First-principles data

Crystal	Space group	System	Functional	Result
CoTcSi	Pnma, #62	-	DFT (r2SCAN)	theoretical density 8.56 g/cm3; ΔE vs. competing phases -32 meV per atom; E$_{coh}$ per atom 5.62 eV/atom; density of states at the Fermi level 0.60 per eV per atom
Ir$_4$NbHfB$_4$	P1, #1	-	DFT (r2SCAN)	theoretical density 15.29 g/cm3; E$_{coh}$ per atom 7.25 eV/atom; density of states at the Fermi level 0.33 per eV per atom
Zn$_2$NCl	R$\bar{3}$m, #166	-	DFT (r2SCAN)	theoretical density 5.57 g/cm3; ΔE vs. competing phases 266 meV per atom; E$_{coh}$ per atom 2.64 eV/atom
Zn$_2$La$_2$I	P6$_3$/mmc, #194	-	DFT (PBE)	theoretical density 6.19 g/cm3; ΔE vs. competing phases -23 meV per atom; E$_{coh}$ per atom 3.09 eV/atom; density of states at the Fermi level 0.99 per eV per atom
CdCu$_2$Se$_6$	Pmn2$_1$, #31	no spin	DFT (r2SCAN)	theoretical density 6.12 g/cm3; E$_{coh}$ per atom 2.88 eV/atom; density of states at the Fermi level 0.38 per eV per atom
OsTaSb	F$\bar{4}$3m, #216	-	rev-vdW-DF2	theoretical density 13.72 g/cm3; ΔE vs. competing phases 10 meV per atom
scheelite-type CrLuO$_4$	-	-	DFT (r2SCAN)	theoretical density 7.17 g/cm3; ΔE vs. competing phases 7 meV per atom; E$_{coh}$ per atom 5.98 eV/atom
CrNaCl$_3$	C2/c, #15	-	r²SCAN+U	theoretical density 2.66 g/cm3
CsTl4	I4/mmm	-	DFT (r2SCAN)	theoretical density 8.59 g/cm3; E$_{coh}$ per atom 1.93 eV/atom; density of states at the Fermi level 0.49 per eV per atom
Mg3Ni4O8	R-3m	-	r²SCAN+U	theoretical density 5.03 g/cm3; ΔE vs. competing phases 2 meV per atom
BaBOF3	P41212	-	DFT (r2SCAN)	theoretical density 4.81 g/cm3
Sr2GdTaO6	P21/c	-	DFT (r2SCAN)	theoretical density 7.05 g/cm3; ΔE vs. competing phases -31 meV per atom; E$_{coh}$ per atom 6.68 eV/atom
CuBaAs	P6$_3$/mmc, #194	-	DFT (PBE)	theoretical density 5.98 g/cm3; ΔE vs. competing phases -51 meV per atom; E$_{coh}$ per atom 3.57 eV/atom; density of states at the Fermi level 0.09 per eV per atom
AlLaSi	I4$_1$md, #109	-	DFT (r2SCAN)	theoretical density 4.67 g/cm3; ΔE vs. competing phases -56 meV per atom; E$_{coh}$ per atom 4.81 eV/atom; density of states at the Fermi level 0.11 per eV per atom
FeBiSr$_2$O$_6$	R3, #146	-	r²SCAN+U	theoretical density 6.44 g/cm3; ΔE vs. competing phases 136 meV per atom
V$_5$Li$_2$F$_{12}$	R$\bar{3}$, #148	-	r²SCAN+rVV10	theoretical density 3.88 g/cm3; ΔE vs. competing phases 23 meV per atom; E$_{coh}$ per atom 5.09 eV/atom